Calculated properties

the reaction SiH3N(CH3)2* → N(CH3)2* + SiH3* on Co/Si-terminated CoSi(100) precovered with 8.5 Cl per nm², 1.17 nm² cell by r2SCAN+rVV10//rev-vdW-DF2 (remark: the same calculation in rev-vdW-DF2 missed its lab check on clean surfaces' barriers; the surface itself rearranges; the layer rearranges into a higher form than its reference, and a lower one may exist; a lower path, on which other bonds change too, may exist; only an estimate, as no saddle converged; the slab's lower magnetic state isn't used) → reaction barrier measured from the adsorbed reactant 3.49 eV, transition-state energy referenced to the vapor-phase reactant 3.08 eV
ordered Hf0.5Zr0.5O2 in Pc, H-W pair (H_i–W_Hf), polar orthorhombic phase, Hf and Zr in alternate (001) planes, charge -1, spin 1, about C1 symmetry, nucleus: O with 1 W at 2.14 Å, 2 Zr at 2.14 to 2.23 Å and 1 Hf at 2.28 Å, 2.14 Å from the atom with the most spin by r2SCAN on HSE06 geometries (remark: in a test radical the isotropic part was over 25% off the all-electron value) → ¹⁷O isotropic hyperfine coupling constant -10.2 MHz, anisotropic ¹⁷O hyperfine coupling constant b (A∥ = a + 2b) 2.79 MHz
Mo3Si in Pm-3n, Cr3Si prototype, fully relaxed shear in the (001)[110] slip system by r²SCAN → energy increase ΔE relative to the unsheared crystal at 21% shear strain 220.8 meV per atom, energy increase ΔE relative to the unsheared crystal at 24.5% shear strain 289.5 meV per atom, energy increase ΔE relative to the unsheared crystal at 28% shear strain 361.0 meV per atom, energy increase ΔE relative to the unsheared crystal at 31.5% shear strain 432.3 meV per atom, energy increase ΔE relative to the unsheared crystal at 35% shear strain 501.1 meV per atom
ferroelectric orthorhombic HfO2, Ti-F pair (Ti_Hf–F_O), charge +2, spin 1/2, on the O site with 3 Hf at a mean 2.10 Å, about C1 symmetry, nucleus: Hf with 7 O at 2.02 to 2.33 Å, 2.33 Å from the atom with the most spin by DD-PBE0 on HSE06 geometries (remark: the electron may be partly the host's own) → spin density integrated over the atom's Voronoi cell -0.004 electrons
initially bare TiN(100), then modified (added H: 11.2 per nm²), recoil ejection of NH3 from the surface, kick along the outward normal to the group NH3 as a whole, which has 1 N-Ti bond to the surface and whose N lies 0.49 Å below the highest atom, 0.71 nm² cell at 0 K by r2SCAN+rVV10 on r2SCAN geometries (remark: not checked against measurements) → E_removal (neutral NH3 to infinite separation, unrelaxed) 1.34 eV
cubic O3Y2, H-vacancy pair (H_i–Va_Y), charge -1, spin 1/2, on the Y site with 6 O at a mean 2.28 Å, about C1 symmetry, nucleus: Y with 6 O at 2.12 to 2.39 Å, 2.39 Å from the atom with the most spin by r2SCAN on HSE06 geometries (remark: this charge is never the stable one; the isotropic part lacks core polarization) → isotropic HFCC of ⁸⁹Y 5.61 MHz, A_dip(⁸⁹Y) (A∥ = A_iso + 2A_dip) 0.29 MHz
dissociation of adsorbed Si3H8 into adsorbed SiH3SiH2SiH2 and H on PF3-precovered Ni/Si-terminated NiSi(111) (2.6 PF3/nm²), surface cell area 1.16 nm² by r2SCAN+rVV10//rev-vdW-DF2 (remark: not checked against measurements; an adsorbed state may be short-lived) → ΔrE for separately adsorbed species -1.46 eV
the aqueous cleavage of the Si-N bond of Si(NH2)F2-N(SiH3)2 (a cluster model of silicon nitride) by F⁻ with NH4⁺, 3 further explicit waters, etchant at 1 mol/L, its parts already together, associative path by LC-ωPBE-D3(BJ)/SMD//B3LYP-D4 (remark: this method missed its lab check) → Gibbs free energy of the fourth transition state (H transfer) relative to the separated reactants at 25 °C -25.1 kJ/mol, ΔG for forming the fourth intermediate, an adduct, from the isolated reactants at 25 °C -24.8 kJ/mol, free-energy difference at 25 °C (fifth transition state, with Si–N cleavage, minus separated reactants) -8.5 kJ/mol, G(product complex) − G(separated reactants) at 25 °C -65.2 kJ/mol
monoclinic O2Zr, Os dopant on a Zr site, charge +2, spin 1, about C1 symmetry, nucleus: O with 1 Os at 2.02 Å and 3 Zr at 2.24 to 2.39 Å, 2.02 Å from the atom with the most spin by PBEsol on HSE06 geometries → ¹⁷O isotropic hyperfine coupling constant -2.75 MHz, anisotropic ¹⁷O hyperfine coupling constant b (A∥ = a + 2b) -4.75 MHz, ¹⁷O NQCC -4.95 MHz, spin density integrated over the atom's Voronoi cell 0.104 electrons
zinc-blende CdTe in F-43m, vacancy of Te, net spin 1 μB at charge +1 and 0 μB at charge 0 by r²SCAN (remark: one charge is never the lowest (negative U); this method missed its lab check) → ε(+/0) − Ev 0.27 eV, donor ionization energy (+/0) 0.90 eV
Mg/Mo co-substituted Pca2₁ HfO2 (Mg on 6.25% of cation sites, Mo on 6.25% of cation sites), zero pressure, single Hf28Mg2Mo2O64 SQS realization, uniform (no nucleation or domain walls) switching via Pbcm with through-plane O displacement past the cations by LDA (remark: not checked against measurements) → polarisation switching barrier 142.5 meV per formula unit, total energy change on polarization reversal with the dopant configuration frozen 2.8 meV per formula unit, half of the polarisation reversal 2P_s along the c-axis 68.1 μC/cm²
wurtzite-structure GaN containing 8.33 at.% calcium and 8.33 at.% zirconium relative to total cations, (0001) thin film under -2% biaxial strain, one quasirandom Ga40Ca4Zr4N48 supercell by r2SCAN+rVV10 → average length of bonds to Ca 2.245 Å
HfS2 (P-3m1) with 2.08% Cl substitution for S (6.2×10²⁰ cm⁻³), bulk layered compound, periodic impurities in the neutral charge state, lattice vectors from r2SCAN+rVV10 before doping, SOC off by r2SCAN on r2SCAN+rVV10 geometries (remark: the same calculation in HSE06 missed its lab check) → optical effective mass of electrons m*_opt 0.729 m_0, unscreened plasma frequency 1.08 eV
Ga-Zn-O in the amorphous phase (Ga:Zn at. ratio 1:2), O atom (neighbours Zn at 1.89 Å (which has 2 O), Zn at 1.92 Å (4 O), Zn at 1.95 Å (4 O); 2.8 Å from the defect) at an O vacancy (charge 0; the missing O was bonded to 4 Zn; nearest metals Zn at 1.4 Å, Zn at 1.4 Å, Zn at 1.7 Å, Zn at 3.1 Å and Zn at 3.4 Å) by LAK on r2SCAN geometries (remark: such values missed their lab check; a learned potential made the glass; the sign means little, as η is near 1) → oxygen-17 quadrupolar coupling C_Q 3.84 MHz, EFG asymmetry parameter η 0.91
a-HfO2 on a-InGaZnO4, O atom (bonded to 1 Si at 1.66 Å, 1 Ga at 1.89 Å and 1 Zn at 1.99 Å; bonded to the added Si; 4.6 Å into the amorphous InGaZnO4 from the interface) at Si on Ga's site with added H (charge +2; 2.6 Å into the amorphous InGaZnO4 from the interface) in a stack by HSE06 ΔSCF (remark: atoms' shifts narrowly missed their lab check; one small model of the interface; includes a wider rearrangement of the stack) → O 1s core-level shift (CLS) referenced to the same atom in the defect-free cell 1.84 eV
zinc-blende GaAs in F-43m, Ag on Ga's site, in its lowest form at each charge by HSE06 (remark: it may have changed its form) → ΔE_form (+1% strain, uniaxial stress ∥ [110], q = 0, most stable orientation) -66 meV